| formula | space group | theory | result |
|---|---|---|---|
| Hf4CrN5 | I4/m | SevenNet-l3i5 (machine-learned potential) | G_Hill 76.16 GPa; E_Hill 207.3 GPa; stiffness matrix element C11 339.8 GPa; stiffness matrix element C12 221.7 GPa; stiffness matrix element C13 165.5 GPa; stiffness matrix element C33 451.4 GPa |
| SbTaO4 | Cmmm | PBEsol | G_Hill 62.63 GPa; E_Hill 166.5 GPa |
| TiGeC2 | P63mc | PET-MAD-S 1.6 (machine-learned potential) | G_Hill 79.25 GPa; E_Hill 204.3 GPa; stiffness matrix element C11 295.4 GPa; stiffness matrix element C12 90.21 GPa; stiffness matrix element C13 108.8 GPa; stiffness matrix element C33 246.2 GPa |
| CaLaAl8 | Cmmm | PET-OMat-S (machine-learned potential) | G_Hill 22.80 GPa; E_Hill 60.93 GPa |